Calculated properties

Task: estimate the r2SCAN+rVV10 result for a surface O atom (bonded to 3 Hf, and to Si of the adsorbate; 1.1 Å below the adsorbate-free surface's top heavy atom) beside intact adsorbed SiH3(NiPr2) on HfO₂(1̄11) (monoclinic, hydroxylated, 2.3 terminal OH nm⁻² + 2.3 bridging OH nm⁻²) (surface coverage 0.76 nm⁻²).
Answer: minimum bond distance r_min(O–Hf) 2.25 angstrom, maximum O–Hf bond length 2.39 angstrom and O–Si bond length to the adsorbate 1.72 angstrom